| formula | case | method | mean Rh-N bond length between added atoms and the substrate [Å] |
|---|---|---|---|
| fcc-Rh(100) + 1 N adatom/cell | surface unit cell of area 116 Å² | r2SCAN | 2.01 |